Computed values

Calculations on Fr2PaF6 [P-3m1] with r2SCAN yield a net magnetization of 0.1 μB/atom.
With r2SCAN, we obtain for scandium manganese silicide (Sc2Mn3Si5) [Ibam, #72] a net magnetization of 0.1 μB/atom.
With r2SCAN, we obtain for lanthanum rhodium iridium antimonide (La2Rh4IrSb3) [P-4m2, #115] a net magnetization of 0.1 μB/atom.
With r2SCAN, we obtain for Ba6Ca3Mg [P21/m] a net magnetization of 0.0 μB/atom.
With r2SCAN, we obtain for BrEuH [P4/nmm, #129] a net magnetization of 2.3 μB/atom.
With r2SCAN+U+rVV10, we obtain for francium lithium molybdenum iodide (Fr2LiMoI6) [Fm-3m, #225] a net magnetization of 0.0 μB/atom.
Calculations on Ba4LaMn3O12 [R-3m] with r2SCAN+U yield a net magnetization of 0.4 μB/atom.
With r2SCAN, we obtain for copper magnesium fluoride (CuMg2F6) [Cmce, #64] a net magnetization of 0.1 μB/atom.
Calculations on InRh5S8 [F-43m] with r2SCAN yield a net magnetization of 0.1 μB/atom.
With r2SCAN, we obtain for yttrium nickel antimonide (Y2NiSb) [Pnma, #62] a net magnetization of 0.1 μB/atom.
Calculations on Hf5MnRh4 [P4/mmm] with r2SCAN yield a net magnetization of 0.0 μB/atom.
Calculations on cobalt titanium selenide (Co2TiSe3) [P2_1/m, #11] with r2SCAN+rVV10 yield a net magnetization of 0.0 μB/atom.
With r2SCAN+rVV10, we obtain for Na4EuGe2Te6 [C2] a net magnetization of 0.0 μB/atom.
Experiment gives Fe0.5Ni0.5 (alloy, Fm-3m) a saturation moment per atom of 1.56 μB (single crystal, 300 K, disordered, volume magnetization). Calculations on the Fe-Ni compound FeNi [C2/m, #12] with r2SCAN yield a net magnetization of 1.8 μB/atom.
With r2SCAN, we obtain for the Sr-Eu-Cd-Pb compound SrEuCd2Pb2 [P3m1, #156] a net magnetization of 0.0 μB/atom.
With r2SCAN, we obtain for Al2CuF2O7Si2 [Pnma, #62] a net magnetization of 0.0 μB/atom.
With r2SCAN+U+rVV10, we obtain for sodium thallium vanadium chloride (NaTl3VCl6) [R-3m, #166] a net magnetization of 0.0 μB/atom.
With r2SCAN+U, we obtain for Fr2NpBr6 [Fm-3m] a net magnetization of 0.0 μB/atom.
With r2SCAN, we obtain for Ce2S3Se3U [P-62m, #189] a net magnetization of 0.2 μB/atom.
With r2SCAN, we obtain for the Hf-Cr-Ru compound Hf6CrRu5 [Immm, #71] a net magnetization of 0.2 μB/atom.
Calculations on CrSO4·5H2O [P-1, #2] with r2SCAN+U+rVV10 yield a net magnetization of 0.2 μB/atom.
Calculations on Ba4GeP [I4_1/amd, #141] with r2SCAN yield a net magnetization of 0.2 μB/atom.
Calculations on ClCu2H3O3 [P2_1/c, #14] with r2SCAN yield a net magnetization of 0.0 μB/atom.
Calculations on manganese cobalt gallium arsenide (Mn4Co8Ga3As) [R-3m, #166] with r2SCAN yield a net magnetization of 1.2 μB/atom.